{"formula": "TiGeO4", "sg": "P21/c", "xc": "GW (G0W0@r²SCAN)", "calculated least direct gap [eV]": 3.48, "quasiparticle weight at valence top": 0.74, "quasiparticle weight at conduction bottom": 0.75, "calculated band gap with spin-orbit coupling [eV]": 3.48, "calculated least direct gap with spin-orbit coupling [eV]": 3.48}
{"formula": "RbCuIrCl6", "sg": "C2, No. 5", "case": "iridium-193 Mössbauer spectra", "xc": "r²SCAN+rVV10", "isomer shift against Ir metal (Ir) [mm/s]": -1.81}
{"formula": "CsTaCl2F4", "sg": "P42/mcm", "xc": "r²SCAN", "mean Bader basin volume (Cs) [Å³]": 37.9, "mean Bader basin volume (Ta) [Å³]": 9.3, "mean Bader basin volume (Cl) [Å³]": 32.3, "mean Bader basin volume (F) [Å³]": 17.5}
{"formula": "spinel Li2ZnMn3O8", "xc": "r²SCAN+U", "bulk modulus [GPa]": 142}
{"formula": "C8H12ClN3O3S", "sg": "P2_1, No. 4", "xc": "r²SCAN+rVV10", "mean Bader basin volume (C) [Å³]": 7.4, "mean Bader basin volume (H) [Å³]": 4.7, "mean Bader basin volume (O) [Å³]": 15.3, "mean Bader basin volume (N) [Å³]": 13.6, "mean Bader basin volume (S) [Å³]": 27.7, "mean Bader basin volume (Cl) [Å³]": 33.5}
{"formula": "NpCm2O6", "sg": "P-3m1, No. 164", "xc": "r²SCAN+U", "remark": "One compound that might be among its lowest competing phases, Np4Cm6O19 (structure by analogy, space group Cm, with 29 atoms in its primitive cell), went uncalculated, so the energy above the hull may be too low", "energy above hull [meV/atom]": 0.0}
{"formula": "BaIr2GaSi", "sg": "P4/nmm, No. 129", "xc": "r²SCAN", "resistivity times mean free path along worst axis [×10⁻¹⁶ Ω m²]": 25.0}
{"formula": "Pd7B3", "sg": "P6_3mc, No. 186", "xc": "r²SCAN", "elastic constant (C11) [GPa]": 280, "elastic constant (C12) [GPa]": 145, "elastic constant (C13) [GPa]": 147, "elastic constant (C33) [GPa]": 256, "elastic constant (C44) [GPa]": 45.6}